Sr2TiSnO6 [P4/mmm], [110]–[001] shear strain: +2.25% by PBEsol => E_strained − E_unstrained 2.012 meV atom⁻¹, shearing stress (τ) 2.250 GPa
lanthanum yttrium oxide (LaYO3) [P3m1], under uniaxial strain of +2% in the [0001] direction, other dimensions fixed by PBEsol => E_strained − E_unstrained 2.433 meV atom⁻¹, tension-positive uniaxial stress 2.939 GPa